Computed values

Compound, Symmetry, Case, Functional, Remark, Result
Hg4Au3AgSe4, P-1, -, PBEsol, -, formation energy -0.05 eV per atom
Ni3Fr2Te4(110) surface, Fmmm, film thickness 8.6 Å, BEEF-vdW, -, calculated band gap 0.00 eV
AlCoMn2, F-43m, "Cd atom occupying an Al lattice site, 1 out of 8", MACE-MPA-0+D3(BJ) (machine-learned potential), -, substitution energy 2.78 eV
CuPd9Zr2, P4/mmm, "Ti atom occupying a Zr lattice site, 1 out of 4", vdW-DF2, doubtful: it includes the strain energy of another functional's geometry, substitution energy 0.88 eV